Calculations on Ga$_{6}$Ni$_{6}$Hf [Immm] with DFT-r2SCAN yield a mean atomic volume of 13.0 Å3/atom.
With DFT-r2SCAN, we obtain for Al$_{2}$Nb$_{3}$ZrC$_{2}$ [P3m1] a theoretical energy band gap of 0.00 eV.
Calculations on C3BiH9 [P-1] with r2SCAN+rVV10 yield a density-of-states mass of conduction electrons of 0.94 m_0, an effective conduction band density of states (300 K) of 2.3e+19 cm^-3, an energy separation to the next conduction band of 0.12 eV, an effective mass (holes) of 2.4 m_0, an effective hole mass for density of states calculations of 3.7 m_0 and a N$_{V}$ (300 K) of 1.8e+20 cm^-3.
Calculations on VTiInBr$_{6}$ [C2] with r2SCAN+U+rVV10 shifted to the HSE06 gap yield a principal index of refraction at λ = 589 nm with vibration direction 30° from c of 2.44, a refractive index n$_{b}$ at 589 nm of 2.45 and a refractive index n at 30° from [100] (λ = 589 nm) of 2.52.
Calculations on Ca$_{6}$PoSe$_{5}$ [C2/m] with r2SCAN+rVV10 yield a theoretical minimum vertical gap between the valence and conduction bands of 2.67 eV and a theoretical E$_{g}$^SOC of 1.79 eV.
Calculations on Al$_{8}$ScLa$_{3}$ [P3m1] with DFT-r2SCAN yield a theoretical energy band gap of 0.00 eV.
With DFT-r2SCAN, we obtain for Zn$_{3}$Rh$_{4}$Zr [P4/mmm] an ε$_{1}$ at 633 nm of 7.5 and an optical dielectric constant (imaginary part, 633 nm) of 21.
Calculations on Zn$_{6}$TiZr$_{2}$ [P6/mmm] with DFT-r2SCAN yield a bulk modulus B of 111 GPa.